Simulation summary

formula; symmetry; theory; result
Li₂NbO₆Ta; R3, rhombohedral; DFT-HSE06; calculated electronic band gap 5.13 eV
AgRa₂Te₄Tl; I4̄2m, tetragonal; DFT-r2SCAN; enthalpy of formation -1.03 eV per atom
Ag₃K₃N₂; R3̄m, rhombohedral; DFT-HSE06; calculated smallest direct gap 1.74 eV
GeO₆SbY; R3, rhombohedral; DFT-HSE06; enthalpy of formation -2.17 eV per atom
LaNaSe₂; R3̄m, rhombohedral; r2SCAN+rVV10; ε(0) 13.4
F₂H₄KNa₅; C2/m, monoclinic; r2SCAN+rVV10; volume per atom 14.3 Å^3/atom
Ba₂O₆TeZn; C2/m, monoclinic; DFT-r2SCAN; "ion-clamped dielectric constant 3.96; lowest zone-centre optical mode frequency 46 cm⁻¹; highest phonon frequency at Γ with the non-analytical term correction 743 cm⁻¹"
LiMg2N; P63/mmc; DFT-PBE; enthalpy of formation -0.38 eV per atom